{"compound": "Nb4WC2N3", "space_group": "P-6m2", "system": "Bi substituting for W, 1 in 4", "method": "r2SCAN+SOC", "N(E) within ~0.4 eV of E_F [states/eV per atom]": 0.406}